Calculated properties

* TiCu2 (Fd-3m), Co substituting for Cu, 1 in 16: LDA D(E) averaged from about 0.4 eV below to about 0.4 eV above EF 1.200 states/eV per atom, spin polarisation of the electronic states near the Fermi level 28.51 %, M_tot per cell 10.15 μ_B, largest single-site spin moment (m_max) 1.103 μ_B
* Cu₁₁In₉ (P2/m, monoclinic): vdW-DF2 D(E) averaged from about 0.4 eV below to about 0.4 eV above EF 0.264 states/eV per atom
* Pd₄Ag₅ (I4/mmm, tetragonal): GGA-PBEsol (remark: doubtful: the average over energy may be far from the value at the Fermi level itself, and can even change the other way) D(E) averaged from about 0.4 eV below to about 0.4 eV above EF 0.591 states/eV per atom
* Au3CuSn4 (P-3m1), In substituting for Sn (site 1 of 4), 1 in 24: SG4 D(E) averaged from about 0.4 eV below to about 0.4 eV above EF 0.355 states/eV per atom
* Pd₉AgSn₂ (P4/mmm, tetragonal): HISS D(E) averaged from about 0.4 eV below to about 0.4 eV above EF 0.421 states/eV per atom
* La4Ga3Sn (Pmm2), neutral Sn vacancy, 32-atom cell: HSE D(E) averaged from about 0.4 eV below to about 0.4 eV above EF 0.810 states/eV per atom
* ordered Sr₀.₈₇₅Ca₀.₁₂₅Mg₀.₂₅Zn₀.₇₅ (Fmm2, orthorhombic): r²SCAN D(E) averaged from about 0.4 eV below to about 0.4 eV above EF 0.747 states/eV per atom, alloy formation enthalpy from the I4/mmm parent compounds Sr₄MgZn₃ and Ca₄MgZn₃ 3.211 meV/atom
* HfRhZn2 (Cmm2): TM D(E) averaged from about 0.4 eV below to about 0.4 eV above EF 0.580 states/eV per atom
* ordered Ta₀.₅Nb₁.₅CN (P6̄m2, hexagonal), neutral interstitial oxygen atom, 32 atoms/cell: LAK D(E) averaged from about 0.4 eV below to about 0.4 eV above EF 0.318 states/eV per atom
* Hf₄BN₂ (Cmcm, orthorhombic): AM05 D(E) averaged from about 0.4 eV below to about 0.4 eV above EF 0.382 states/eV per atom
* ZrRhPdAu (Pmmm, orthorhombic), neutral missing gold atom, 32 atoms/cell: OFR2 (remark: doubtful: the average over energy may be far from the value at the Fermi level itself, and can even change the other way) D(E) averaged from about 0.4 eV below to about 0.4 eV above EF 0.154 states/eV per atom
* LaAlO (P4/nmm, tetragonal): vdW-DF-C09 D(E) averaged from about 0.4 eV below to about 0.4 eV above EF 0.462 states/eV per atom